First-principles data

PBEsol+D3(BJ) run on LiBeP (lithium beryllium phosphide) in R-3m finished: bulk elastic modulus = 76 GPa
HSE12s run on LaPtGe3 (lanthanum platinum germanide) in I4mm finished: bulk elastic modulus = 108 GPa
SevenNet-l3i5 (machine-learned potential) run on Y4ZrTiZn6 in C2/m finished: bulk elastic modulus = 72 GPa
PET-OMAD-S (machine-learned potential) run on SnSi6C7 in R3m finished: bulk elastic modulus = 197 GPa
DFT (PBEsol) run on Au2CuSbSe4 in I-42m finished: bulk elastic modulus = 68 GPa
DFT (PBEsol) run on Ba-Li-Zn compound Ba4LiZn in P4/mmm finished: bulk elastic modulus = 12 GPa
PET-OMAD-S (machine-learned potential) run on Ti-Zn-Al compound TiZn2Al in P4/mmm finished: bulk elastic modulus = 97 GPa
PET-OMat-S (machine-learned potential) run on TaWMo2As4 in Amm2 finished: bulk elastic modulus = 184 GPa
HSE06 hybrid DFT run on MgRh2NiC (magnesium rhodium nickel carbide) in P4/mmm finished: bulk elastic modulus = 216 GPa
DFT (PBEsol) run on KNaN2Cl in C2/m finished: bulk elastic modulus = 23 GPa
DFT (PBEsol) run on Mg2SnSiN4 in I-42m finished: bulk elastic modulus = 157 GPa
DFT-LDA run on CaAl2As2 in R-3m finished: bulk elastic modulus = 66 GPa
DFT (PBEsol) run on Sr2CaSSe2 in C2/c finished: bulk elastic modulus = 50 GPa
r2SCAN meta-GGA run on Ti4WCu3 in P4/mmm finished: bulk elastic modulus = 147 GPa
DFT (PBEsol) run on Hf-Au-Zn compound HfAuZn4 in P6/mmm finished: bulk elastic modulus = 125 GPa
DFT (PBEsol) run on Ca-Zn-Al compound CaZn2Al2 in P4/mmm finished: bulk elastic modulus = 68 GPa
r2SCAN meta-GGA run on Mg-Ni-Ir compound Mg2NiIr in Fm-3m finished: bulk elastic modulus = 129 GPa
DFT (PBEsol) run on Cs-Rb-Li-Bi compound CsRbLiBi in P2_1/m finished: bulk elastic modulus = 12 GPa
PET-OMAD-S (machine-learned potential) run on Hf-Mo-Ru compound Hf2MoRu in P4/mmm finished: bulk elastic modulus = 165 GPa
PET-OMAD-S (machine-learned potential) run on TiNb2N3 (titanium niobium nitride) in Cm finished: bulk elastic modulus = 285 GPa
DFT (PBEsol) run on CaAl2Te4 (calcium aluminum telluride) in I422 finished: bulk elastic modulus = 31 GPa
DFT (PBEsol) run on TiNbP2 (titanium niobium phosphide) in P-3m1 finished: bulk elastic modulus = 167 GPa
PET-OMAD-S (machine-learned potential) run on Li2Pb2S3 (lithium lead sulfide) in C2/m finished: bulk elastic modulus = 27 GPa
HSE06 hybrid DFT run on AuZn2AlTe4 in I-42m finished: bulk elastic modulus = 51 GPa
DFT (PBEsol) run on Zr-Pd-In compound Zr6PdIn in Pm-3 finished: bulk elastic modulus = 115 GPa
DFT (PBEsol) run on InGa2As3 (indium gallium arsenide) in Imm2 finished: bulk elastic modulus = 63 GPa
DFT (PBEsol) run on Al3BSb2As2 in Amm2 finished: bulk elastic modulus = 67 GPa
HSE06+D3(BJ) run on TePBr in P3m1 finished: bulk elastic modulus = 38 GPa
SevenNet-l3i5 (machine-learned potential) run on YSc2GaN in P4/mmm finished: bulk elastic modulus = 99 GPa
DFT-LDA run on RuGe in Pm-3m finished: bulk elastic modulus = 252 GPa
DFT (PBEsol) run on CdO (cadmium oxide) in P6_3/m finished: bulk elastic modulus = 81 GPa [observed: CdO (Fm-3m): bulk modulus = 140 GPa]
DFT (PBEsol) run on TaTiC2 (tantalum titanium carbide) in Pmmn finished: bulk elastic modulus = 303 GPa